DFT results

SnB3O6 in R3, No. 146
functional: r2SCAN
net magnetic moment μ: 0.00 μ_B/atom

potassium thorium phosphate in P213, No. 198
functional: r2SCAN
net magnetic moment μ: 0.00 μ_B/atom

Nb2Mn4Si5 in Ibam, No. 72
functional: SCAN
net magnetic moment μ: 0.00 μ_B/atom

W7Ni8Pd9 in Pmmm
functional: r2SCAN
net magnetic moment μ: 0.00 μ_B/atom

GdVO4 in I41/a
functional: r2SCAN
net magnetic moment μ: 0.00 μ_B/atom

NaBa2TcO6 in Fm-3m, No. 225
functional: vdW-DF-cx
net magnetic moment μ: 0.00 μ_B/atom

CsTi4Ru4Os6Al4As2 in I4/mmm, No. 139
functional: r2SCAN
net magnetic moment μ: 0.00 μ_B/atom

YbCu2 in Fd-3m, No. 227
functional: r2SCAN
net magnetic moment μ: 0.00 μ_B/atom

Mg7Co2O9 in Cmmm
functional: r2SCAN+U
net magnetic moment μ: 0.00 μ_B/atom

Mn5In2N5 in I4/mmm, No. 139
functional: r2SCAN
net magnetic moment μ: 0.00 μ_B/atom

Ti3Ag2Al4 in Cmmm, No. 65
functional: r2SCAN
remark: the magnetic order is undecided
net magnetic moment μ: 0.11 μ_B/atom

Sc3MoO6 in Ia-3, No. 206
functional: r2SCAN+U
net magnetic moment μ: 0.00 μ_B/atom

Pd4GeP in Pnma, No. 62
functional: r2SCAN
net magnetic moment μ: 0.00 μ_B/atom

ordered Ta0.25Nb0.75C in Cmmm, No. 65
functional: r2SCAN
net magnetic moment μ: 0.00 μ_B/atom

RaCd18Zn17Se35S in Cm, No. 8
functional: HSEsol
net magnetic moment μ: 0.00 μ_B/atom

Ti2Fe3Sb in P-3m1, No. 164
functional: PBEsol
net magnetic moment μ: 0.17 μ_B/atom

Cu2CdGeTe4 in I-42m
functional: HSE06+D3
net magnetic moment μ: 0.00 μ_B/atom

CuCdGeO4 in P21/c, No. 14
functional: HSE06
remark: the magnetic order is undecided
net magnetic moment μ: 0.00 μ_B/atom

Sr4AlTi3O12 in Im-3m, No. 229
functional: r2SCAN
remark: the magnetic order is undecided
net magnetic moment μ: 0.05 μ_B/atom

RbBaPtAu2 in Cmcm
functional: r2SCAN
net magnetic moment μ: 0.00 μ_B/atom

Er2RhSi3 in Fmmm, No. 69
functional: r2SCAN+rVV10
remark: 4f moments left out
net magnetic moment μ: 0.00 μ_B/atom

Cs2ZnHf5N8 in P2/m
functional: r2SCAN
net magnetic moment μ: 0.00 μ_B/atom

Ca3HfP2Se2 in Cmmm, No. 65
functional: r2SCAN+rVV10
net magnetic moment μ: 0.00 μ_B/atom

Y4CoAu3Pb4 in P-43m
functional: PBEsol
net magnetic moment μ: 0.08 μ_B/atom

Li6BiTaO8 in P2
functional: HSE06
net magnetic moment μ: 0.00 μ_B/atom

Ca7La5Os4O24 in P1, No. 1
functional: r2SCAN
remark: the magnetic order is undecided
net magnetic moment μ: 0.03 μ_B/atom

NbMo4As4 in I4/m, No. 87
functional: r2SCAN
net magnetic moment μ: 0.00 μ_B/atom

MnIrBi4 in P21212, No. 18
functional: r2SCAN+rVV10
net magnetic moment μ: 0.56 μ_B/atom

Rb3Ca2TaO6 in C2/m, No. 12
functional: r2SCAN
net magnetic moment μ: 0.00 μ_B/atom

Zr2NbN3 in I4/mmm, No. 139
functional: r2SCAN
net magnetic moment μ: 0.00 μ_B/atom

Tb6Mg22Zr in R3m, No. 160
functional: r2SCAN
remark: 4f moments left out
net magnetic moment μ: 0.06 μ_B/atom

Li2CuAl in F-43m, No. 216
functional: r2SCAN
net magnetic moment μ: 0.00 μ_B/atom